Calculated properties

| compound | symmetry | system | theory | remark | result |
|---|---|---|---|---|---|
| α-quartz SiO2 | P3221 | P on Si's site next to Sn on Si's site, charge 0, spin 1/2, about C1 symmetry | PBEsol on HSE06 geometries | - | net spin on all the O atoms 0.54 electrons; net spin on all the P atoms 0.01 electrons; net spin on all the Si atoms 0.02 electrons; net spin on all the Sn atoms 0.44 electrons |
| bare, unpassivated (001) surface of the monoclinic polymorph of HfO₂ | - | surface Hf atom (bonded to 6 O; 0.8 Å below the adsorbate-free surface's top heavy atom) beside intact adsorbed Si2H6, adsorbed at an areal density of 0.95/nm² | r2SCAN ΔSCF on r2SCAN+rVV10 geometries | its lab check passed, but had no case like this; the surface is metastable, as it has a lower form; at best metastable, as a reacted form is lower; a bond of the surface opens; less sure for a transition metal in a compound | core-level Hf 4f7/2 binding-energy shift (relative to the substrate's own line) 0.09 eV; initial-state part of the Hf 4f7/2 shift (relative to the substrate's own line) -0.04 eV; final-state (screening) part of the Hf 4f7/2 shift (relative to the substrate's own line) 0.13 eV |